Calculated properties

When Tm3Gd2Rh4Pd2 (space group Pbam) is calculated with PBE+U, the a is 7.371 Å, the b lattice parameter is 16.89 Å and the length of lattice vector c is 3.587 Å.